DFT results

We ran r²SCAN+SOC on the (110) face of Ti₃Ru₂Pt (space group P4/mmm, tetragonal) (6.6 Å film) (remark: doubtful: it includes the strain energy of another functional's geometry) and found that its γ_surf is 2.07 J m⁻². We ran PBEsol+D3 on the (110) face of NaAgC₂ (space group P4/mmm, tetragonal) (10.5 Å film) (remark: doubtful: it includes the strain energy of another functional's geometry) and found that its γ_surf is 0.41 J m⁻². We ran vdW-DF-cx on the (010) face of CrIrNi (space group P2₁/m, monoclinic) (8.3 Å film) (remark: doubtful: it includes the strain energy of another functional's geometry) and found that its γ_surf is 3.14 J m⁻². When the (001) surface of Mn2Pd3 (space group I4/mmm) (15.5 Å film) is calculated with GGA-PBEsol (remark: not the ground state), the γ_surf is 1.63 J m⁻². We ran GGA-PBEsol on the (101̄0) face of AlNbC₂ (space group R3̄m, rhombohedral) (9.0 Å film) and found that its γ_surf is 3.27 J m⁻². When the (100) face of TaZn₈ (space group I4/mmm, tetragonal) (8.2 Å film) is calculated with r²SCAN, the γ_surf is 0.97 J m⁻². When the (101̄0) face of ZrIrP (space group P6̄2m, hexagonal) (16.6 Å film) is calculated with r²SCAN+SOC (remark: doubtful: it includes the strain energy of another functional's geometry), the γ_surf is 2.09 J m⁻². We ran r²SCAN+rVV10 on the (010) surface of FeBi2HfO6 (space group P21/c) (6.0 Å film) (remark: doubtful: it includes the strain energy of another functional's geometry) and found that its γ_surf is 0.90 J m⁻². When the (110) face of NbIr₄Al₅ (space group P4/mmm, tetragonal) (8.4 Å film) is calculated with HSE (remark: doubtful: it includes the strain energy of another functional's geometry), the γ_surf is 2.23 J m⁻². We ran MEAM (force field) on the (100) face of CoPt₃ (space group I4/mmm, tetragonal) (7.6 Å film) and found that its γ_surf is 2.30 J m⁻². We ran PET-OMat-S (machine-learned potential) on the (101) face of Y₅PtAu₄ (space group P4/mmm, tetragonal) (6.9 Å film) and found that its γ_surf is 1.00 J m⁻². We ran GGA-PBEsol on the (110) face of Sc₃ZnAl₂ (space group P4/mmm, tetragonal) (9.3 Å film) and found that its γ_surf is 1.46 J m⁻².